DFT results

- SrCaFe2As2F2 (P4mm): r2SCAN magnitude of the Ca quadrupole coupling constant 0.873 MHz, max. NQR freq. (Ca) 0.187 MHz, Fe-site V_zz -2.43 ×10²¹ V/m², Fe quadrupolar asymmetry parameter η_Q 0.57, F-site V_zz -1.63 ×10²¹ V/m², F quadrupolar asymmetry parameter η_Q 0.10